{"formula": "CdHgBr4", "case": "sheet, +3.2% uniaxial strain in its plane, at right angles to a shortest lattice vector", "xc": "PBE", "electron affinity (EA) [eV]": 4.94}
{"formula": "ordered AlSe0.5S0.5", "case": "2D form, strained +1.5% along both in-plane axes", "xc": "HSE06", "electron affinity (EA) [eV]": 3.76}